Simulation summary

Ca6Se3O2 (C2/m), +1% biaxial strain in the (001) plane, other dimensions held by r²SCAN (remark: without LO-TO splitting) -> top optical phonon 302 cm-1